Calculations on AuMgSr (Pnma) with OFR2 (remark: doubtful: it includes the strain energy of another functional's geometry) yield a formation energy of -0.59 eV per atom.

Calculations on GaAlY4Ca2O2 (I4/mmm) with r²SCAN yield a formation energy of -1.52 eV per atom.

With optB86b-vdW, we obtain for TiSe (P-6m2) (remark: doubtful: it includes the strain energy of another functional's geometry) a formation energy of -1.20 eV per atom. In experiments on TiSe (phase not stated), the formation enthalpy is -222 kJ/mol (298.15 K, provisional value, uncertainty 42 kJ/mol, phase homogeneity range uncertain, calorimetry).

With r²SCAN, we obtain for Ag2HgGeSe4 (I-42m) a formation energy of -0.25 eV per atom.

Calculations on Lu4Sr3O9 (R3) with MACE-MPA-0 (machine-learned potential) yield a formation energy of -3.46 eV per atom.

Calculations on SnBa5S6 (C2/m) with GGA-PBEsol yield a formation energy of -1.85 eV per atom.

With DFT-LDA, we obtain for Al2NiTa (P4/mmm) (remark: doubtful: it includes the strain energy of another functional's geometry) a formation energy of -0.48 eV per atom.

Calculations on HgZn2MgSeTe3 (Pm) with HSE (remark: doubtful: it includes the strain energy of another functional's geometry) yield a formation energy of -0.69 eV per atom.

Calculations on Fe9AlGa2 (Immm) with PET-OMat-S (machine-learned potential) yield a formation energy of -0.12 eV per atom.

Calculations on MnZr4 (I4/m) with HSE (remark: doubtful: it includes the strain energy of another functional's geometry) yield a formation energy of 0.27 eV per atom.

Calculations on Sn2Ni3Cu2 (Cm) with GGA-PBEsol yield a formation energy of 0.04 eV per atom.

With optB88-vdW, we obtain for a freestanding sheet of ReMo2S4Se2 (Cm) (1-layer slab) (remark: doubtful: it includes the strain energy of another functional's geometry) a formation energy of -0.66 eV per atom.

With PET-OMat-S (machine-learned potential), we obtain for Al5Cu3Ag2 (Cm) a formation energy of -0.12 eV per atom.

With r²SCAN+D4+SOC, we obtain for NaCl-type BaPo (remark: doubtful: it includes the strain energy of another functional's geometry) a formation energy of -1.76 eV per atom.

Calculations on BiSnSr2O6 (Fm-3m) with TPSS yield a formation energy of -1.99 eV per atom.

With HSE, we obtain for VCo2SiGe (Cmcm) (remark: doubtful: the cells may be in different spin or electronic states, so their differences needn't come from the stated change) a formation energy of -0.13 eV per atom.

With PET-MAD-S 1.6 (machine-learned potential), we obtain for In2Pt5 (Cccm) a formation energy of -0.39 eV per atom.

With r²SCAN+rVV10, we obtain for InAl2Cu2Ni2 (Amm2) (remark: doubtful: it includes the strain energy of another functional's geometry) a formation energy of -0.24 eV per atom.

Calculations on Ba2CuSi2O7 (P-421m) with r²SCAN yield a formation energy of -2.81 eV per atom.

With BEEF-vdW, we obtain for AlPtW6 (Pm-3) a formation energy of -0.03 eV per atom.

With GGA-PBEsol, we obtain for MgBa2F6 (P-3m1) a formation energy of -3.76 eV per atom.

Calculations on LaSc2NO2 (P-3m1) with OFR2 (remark: doubtful: it includes the strain energy of another functional's geometry) yield a formation energy of -2.78 eV per atom.

With TM, we obtain for Au2In3Sb2P3 (Cm) (remark: doubtful: it includes the strain energy of another functional's geometry) a formation energy of 0.09 eV per atom.

Calculations on a sheet of Zr2VS4Te2 (Cm) (1 layer) with rVV10 yield a formation energy of -1.06 eV per atom.

Calculations on CaSrGeS4 (Fdd2) with AM05 (remark: doubtful: it includes the strain energy of another functional's geometry) yield a formation energy of -1.33 eV per atom.

With PET-OMat-S (machine-learned potential), we obtain for Nb3Zr2Hf2N7 (C2/m) a formation energy of -1.46 eV per atom.

With PET-OMat-S (machine-learned potential), we obtain for CuPt6Co5 (Cmmm) a formation energy of -0.10 eV per atom.

Calculations on MgSbSe2I (C2/m) with r²SCAN+D3(BJ)-ATM+SOC (remark: doubtful: it includes the strain energy of another functional's geometry) yield a formation energy of -0.88 eV per atom.

With r²SCAN+D4, we obtain for Al2B3P4As (R3m) a formation energy of -0.28 eV per atom.

Calculations on BiMg4SbP2O12 (Amm2) with HSE yield a formation energy of -2.43 eV per atom.

Calculations on ZrNb5Ir2 (P-4m2) with r²SCAN yield a formation energy of -0.50 eV per atom.

With optPBE-vdW, we obtain for GaCeO3 (Pnma) (remark: doubtful: it includes the strain energy of another functional's geometry) a formation energy of -2.80 eV per atom.